DFT results

Within MACE-MPA-0 (machine-learned potential), Ba3SrIn2Ta2O12 [I4mm] (remark: doubtful: the cell and its end members may not have kept one structure) is found to have a formation energy referenced to the P4/mmm phases of Ba2InTaO6 and Sr2InTaO6 of -0.624 meV/atom.